Computed values

| compound | symmetry | system | theory | remark | result |
|---|---|---|---|---|---|
| Sr6SiGeO2 | Imm2 | - | AM05 | - | energy relative to the composition-weighted average of Sr3SiO and Sr3GeO in their Imma forms 0.098 meV atom⁻¹ |
| KSrMg4 | No. 216 | - | HSE06 | doubtful: it includes the strain energy of another functional's geometry | formation energy from the elements 0.05 eV atom⁻¹ |
| W2Cr3Fe | Amm2 | on the lattice of W2Cr3Mo | AM05 | - | net spin moment 0.38 μB per atom |
| Tl2PdHgBr6 | No. 12 | - | PBEsol | - | calculated electronic band gap 1.14 eV |
| SrAl2Te4 | No. 125 | (110) in-plane biaxial strain of -1% | HSE06 | - | calculated minimum direct band gap 2.113 eV |
| MnCuN | No. 129 | pressurized to 12 GPa | r²SCAN | - | near-Fermi-level density of states (DOS, window half-width ≈ 0.2 eV) 0.364 states/eV per atom; degree of spin polarisation around EF 7.98 %; largest local magnetic moment (spin contribution) 3.081 Bohr magnetons |
| Ge3Si6C | No. 8 | ε_[001] = +3%, uniaxial | r²SCAN | - | a-axis length 12.51 angstrom; unit cell dimension b 3.741 angstrom; c 9.498 angstrom; calculated density 3.449 g/cm³; average nearest-neighbor distance 2.232 angstrom; shortest bond length from C to its first coordination sphere 2.027 angstrom |
| SrO | No. 221 | - | AM05 | - | energy difference ΔE vs. the rock salt (B1) structure 384.9 meV atom⁻¹ |
| HfZr4Zn | P4/mmm | - | PET-MAD-S 1.6 (machine-learned potential) | - | average volume per atom 21.7 A^3/atom |
| S | No. 63 | pressurized to 8 GPa | LDA | - | calculated minimum direct band gap 0.846 eV |
| LaAg3Al2 | No. 191 | - | r²SCAN | - | near-Fermi-level density of states (DOS, window half-width ≈ 0.4 eV) 0.517 states/eV per atom |
| K2InH5 | No. 123 | - | r²SCAN | without LO-TO splitting | ω_max(Γ) 1436 cm⁻¹ |